Crystal	Theory	Remark	Electronic energy change of the reaction, ΔE [eV]	Reaction free energy ΔG(T = 200 °C, p$_{i}$ = 1 bar for each gas) [eV]	Reaction free energy ΔG(T = 300 °C, p$_{i}$ = 1 bar for each gas) [eV]	Reaction free energy ΔG(T = 400 °C, p$_{i}$ = 1 bar for each gas) [eV]
reaction RuCp2(g) + 1/3 (CH3)3CNH2(g) → Ru(s) + 2 CpH(g) + 1/3 CH3CCH(g) + 1/3 HCN(g)	optB88-vdW//rev-vdW-DF2	this method missed its lab check, putting depositions too far uphill	1.72	0.38	0.13	-0.11